According to HSE06, intermetallic TiRh (space group Cmcm) has a density of states within about 0.4 eV of the Fermi level of 0.574 states/eV per atom.

At the WC level, intermetallic Mo2Al (space group P-3m1) shows a density of states within about 0.4 eV of the Fermi level of 0.515 states/eV per atom.

At the r²SCAN level, ordered Mg0.25Hg0.75Se (space group Pm-3m) shows a density of states within about 0.4 eV of the Fermi level of 0.334 states/eV per atom and a highest zone-centre vibration of the computed cell of 163.3 cm⁻¹.

According to vdW-DF-cx, V3GaC2 (space group P63/mmc) has a density of states within about 0.4 eV of the Fermi level of 0.545 states/eV per atom.